Relaxed structures from a DFT study of S on O's site next to Ta on Hf's site in HfO2 (P21/c); on the O site with 3 Hf at a mean 2.08 Å

They can include metastable forms, forms that only their symmetry keeps from distorting, and reference structures, such as a clean host or a free molecule. Many lattices were held, and may come from another functional. Learned potentials proposed many of the starting structures, and made any amorphous part.

A supercell with the defect (47 Hf, 95 O, 1 S and 1 Ta atoms, net moment 1 μB), relaxed in HSE06:
144
Lattice="-4.2489 10.3633 -5.2169 4.2489 10.3633 5.2169 11.0918 -5.1816 -5.2374" pbc="T T T"
Hf 7.585 5.181 -8.838
O 6.089 6.458 -7.933
O 6.577 3.763 -7.694
O 6.634 9.028 -7.741
O 8.449 0.83 -7.024
O 3.332 6.03 -7.011
O 8.463 11.201 -7.023
O 8.316 5.8 -6.822
Hf 5.092 10.127 -6.767
Hf 5.047 4.965 -6.72
Hf 7.327 7.52 -6.362
Hf 7.302 2.338 -6.284
Hf 2.185 7.562 -6.304
O 9.063 3.363 -6.06
O 9.058 8.596 -6.107
O 9.04 -1.747 -6.049
O 3.893 3.448 -6.006
O 3.907 8.632 -6.034
O -1.211 8.658 -6.008
O 10.863 -3.965 -5.366
O 10.861 1.275 -5.353
O 10.842 6.436 -5.357
O 5.732 1.241 -5.332
O 5.722 6.434 -5.332
O 0.622 6.453 -5.331
O 5.728 11.607 -5.349
O 10.845 11.603 -5.35
O 0.635 11.667 -5.321
O 6.211 3.917 -5.111
O 1.097 9.136 -5.108
O 6.222 9.095 -5.135
O 8.039 1.72 -4.403
O 2.928 6.912 -4.408
O 8.018 6.96 -4.411
O 2.941 12.103 -4.424
O 8.01 12.07 -4.439
Hf 9.799 -2.395 -4.159
Hf 9.775 2.793 -4.154
Hf 4.658 7.987 -4.155
Hf 9.76 7.986 -4.167
Hf 9.704 13.11 -4.155
Hf 4.661 13.175 -4.15
Hf 4.651 2.802 -4.131
Hf -0.465 7.999 -4.135
Ta -0.248 13.31 -4.132
S -2.385 12.443 -3.878
Hf 6.878 0.196 -3.691
Hf 12.026 0.224 -3.725
Hf 1.761 5.406 -3.69
Hf 6.884 5.404 -3.724
Hf 11.98 5.401 -3.716
Hf 1.767 10.602 -3.689
Hf 6.854 10.558 -3.711
Hf 11.982 10.564 -3.714
Hf 6.876 15.761 -3.708
O 8.609 4.336 -3.463
O 8.592 -0.893 -3.437
O 3.471 4.309 -3.396
O -1.676 9.491 -3.4
O 3.485 9.505 -3.428
O 8.6 9.509 -3.45
O 3.502 14.7 -3.432
O 8.584 14.662 -3.424
O 5.307 1.331 -2.72
O 10.434 1.329 -2.746
O 0.194 6.526 -2.724
O 5.307 6.516 -2.726
O 10.416 6.519 -2.749
O 5.305 11.695 -2.735
O 10.409 11.665 -2.742
O 0.241 11.768 -2.72
O 5.309 16.89 -2.734
O 5.78 -1.33 -2.498
O 5.794 3.846 -2.53
O 10.899 3.844 -2.524
O 0.687 3.856 -2.501
O 0.653 9.048 -2.507
O 5.79 9.024 -2.511
O 10.898 9.016 -2.52
O 0.739 14.22 -2.509
O 5.791 14.203 -2.503
O 7.62 0.849 -1.819
O 2.492 6.036 -1.782
O 7.61 6.043 -1.816
O 12.711 6.035 -1.823
O 2.512 11.226 -1.799
O 7.611 11.229 -1.822
O 2.521 16.426 -1.806
O 2.493 0.893 -1.749
Hf 9.338 4.974 -1.553
Hf 9.332 10.144 -1.551
Hf 4.22 -0.193 -1.513
Hf -0.9 4.979 -1.525
Hf 4.246 4.99 -1.541
Hf -0.936 10.135 -1.504
Hf 4.224 10.149 -1.536
Hf -0.892 15.348 -1.54
Hf 4.232 15.331 -1.536
Hf 1.321 2.419 -1.108
Hf 6.467 2.38 -1.112
Hf 11.527 2.368 -1.115
Hf 1.323 7.577 -1.088
Hf 6.447 7.562 -1.095
Hf 11.559 7.556 -1.096
Hf 1.337 12.733 -1.075
Hf 6.436 12.728 -1.087
Hf 1.331 17.919 -1.077
O 3.144 3.428 -0.752
O 8.204 3.436 -0.847
O 13.256 3.433 -0.838
O 3.057 8.639 -0.818
O 8.16 8.646 -0.816
O 3.059 13.821 -0.816
O 9.987 6.438 -0.129
O 4.871 6.466 -0.111
O 4.872 11.622 -0.117
O 5.506 3.989 0.037
O 10.479 3.926 0.095
O 0.21 3.994 0.063
O 0.23 9.124 0.103
O 5.36 9.123 0.114
O 10.47 9.1 0.099
O 0.247 14.285 0.1
O 5.356 14.3 0.111
O 0.192 19.406 0.125
O 7.19 6.931 0.793
O 12.306 6.897 0.79
O 2.033 6.982 0.822
O 2.064 12.094 0.807
O 7.173 12.083 0.815
O 2.061 17.269 0.814
Hf 3.789 8.003 1.08
Hf 8.907 8.004 1.078
Hf 3.789 13.175 1.072
Hf 6.034 5.442 1.519
Hf 6 10.583 1.539
O 2.797 4.544 1.721
O 2.625 9.524 1.79
O 7.723 9.508 1.823
O 2.624 14.683 1.798
O 4.479 6.56 2.512
O 4.443 11.717 2.495
O 4.922 9.052 2.738
Hf 3.336 10.14 3.69
